We ran PBEsol on an B interstitial at the Σ3 (112)[1-10] symmetric tilt grain boundary of CsCl-type RuAl (solute concentration per unit boundary area: 1.15 nm⁻²) (remark: not checked against measurements) and found that its minimum E_seg with respect to an equivalent bulk RuAl site (negative if bound) is -1.36 eV.